Simulation summary

* WMo<sub>2</sub>Si<sub>6</sub> (No. 21), neutral Mo-site vacancy (V<sub>Mo</sub>), 36-atom supercell, elemental reference states: DFT (r2SCAN) E<sub>form</sub> 3.09 eV
* Sr3P4 (P1), neutral P vacancy (7-fold site), 28-atom cell, P-rich: MACE-MPA-0 (machine-learned potential) E<sub>form</sub> 1.25 eV
* LiCl (Immm), neutral Cl vacancy, under +1.6% of biaxial strain in the (110) plane, 32-atom cell, Cl-rich: SevenNet-l3i5 (machine-learned potential) E<sub>form</sub> 2.90 eV
* Cd<sub>2</sub>AsPSe<sub>6</sub>, neutral Se antisite on the Cd site (Se<sub>Cd</sub>) (site 2 of 2) in a sheet, 30-atom supercell, elemental reference states: DFT (PBEsol) E<sub>form</sub> 2.47 eV
* Sc4Ir7Si6 (Im-3m), neutral He interstitial, 34-atom cell, from the pure elements: r²SCAN+SOC (remark: doubtful: it includes the strain energy of another functional's geometry) E<sub>form</sub> 2.65 eV
* PbGeO3 (R3c), neutral Ge-on-Pb antisite, 30-atom cell, from the pure elements: DFT (LDA) (remark: doubtful: it includes the strain energy of another functional's geometry) E<sub>form</sub> 0.98 eV
* CdZn<sub>5</sub>S<sub>5</sub>Se (No. 156), neutral S-site vacancy (V<sub>S</sub>) (site 1 of 5), 36-atom supercell, elemental reference states: vdW-DF-C09 (remark: doubtful: it includes the strain energy of another functional's geometry) E<sub>form</sub> 4.87 eV
* ordered W<sub>0.5</sub>Mo<sub>0.5</sub>Al<sub>5</sub> (No. 149), neutral Al-site vacancy (V<sub>Al</sub>) (site 2 of 5), 36-atom supercell, elemental reference states: DFT (PBEsol) (remark: doubtful: it includes the strain energy of another functional's geometry) E<sub>form</sub> 2.02 eV